Computed values

conversion of CH* + O* to OH* + C* on the Rh(111) slab by optB88-vdW//rev-vdW-DF2 (remark: the same calculation in rev-vdW-DF2 missed its lab check) -> activation energy relative to the separately adsorbed reactants 1.91 eV
step SiH4* + Cl* → SiH3* + HCl* on Mo(110) with a preadsorbed Cl coverage of 8.9 nm⁻², simulation cell of 1.12 nm² in the surface plane by r2SCAN+rVV10//rev-vdW-DF2 (remark: the same calculation in rev-vdW-DF2 missed its lab check on clean surfaces' barriers; an adsorbed state may be short-lived; it may split as it lands; a lower path, on which other bonds change too, may exist; only an estimate, as no saddle converged) -> activation energy relative to the separately adsorbed reactants 2.00 eV
reaction Ru(chd)* + O* → Ru(cyclo[CH2CHCHCHCHCH])* + OH* on Ru(10-15), chd: 1,3-cyclohexadiene by r2SCAN+rVV10//rev-vdW-DF2 (remark: the same calculation in rev-vdW-DF2 missed its lab check; the barrier may be far too high, as the path may not begin at the reactant's lowest pose) -> activation energy relative to the separately adsorbed reactants 1.43 eV
reaction MoCl4* + SiH3* → MoCl3* + SiH3Cl* on Si-terminated hexagonal MoSi2(10-11) by RPBE//rev-vdW-DF2 (remark: the surface itself rearranges; a much lower path may exist; further bonds break past the saddle) -> activation energy relative to the separately adsorbed reactants 1.56 eV
elementary step IrCl3* + H* → IrCl2* + HCl* on Ir(111) by RPBE//rev-vdW-DF2 (remark: only an estimate, as no saddle converged) -> activation energy relative to the separately adsorbed reactants 0.90 eV
reaction Ni(tmeda)Cl2* + Si* → Ni(tmeda)Cl* + SiCl* on Si-terminated NiSi2(111), tmeda: tetramethylethylenediamine by RPBE//rev-vdW-DF2 (remark: further bonds break past the saddle) -> activation energy relative to the separately adsorbed reactants 0.67 eV
step in which adsorbed Al(CH3)3 and adsorbed RhCl3 react to give adsorbed Al(CH3)3Cl and adsorbed RhCl2 on Al/Rh-terminated RhAl(110) by r2SCAN+rVV10//rev-vdW-DF2 (remark: the same calculation in rev-vdW-DF2 missed its lab check; close to its periodic image, so may depend on the cell's size; further bonds break past the saddle) -> activation energy relative to the separately adsorbed reactants 0.21 eV